| crystal | symmetry | theory | net magnetic moment μ [Bohr magnetons per atom] |
|---|---|---|---|
| orthorhombic CsZr2Te6 | Immm | DFT-LDA | 0.00 |
| monoclinic BaScBr5 | C2/c | r2SCAN+rVV10 | 0.00 |